HSE06 hybrid DFT gives zircon-type erbium vanadate a density ρ of 6.04 g cm⁻³ and a decomposition energy ΔEd (compound minus competing phases) of -134 meV per atom.
r2SCAN meta-GGA gives the (011) facet of MoHfN2 (Pnma) an electron work function of 2.89 eV.